First-principles data

[DFT (PBEsol)] ScInSe2 (P63/mmc): lowest ω_opt(Γ) (< 0 if imaginary) = 41.52 cm⁻¹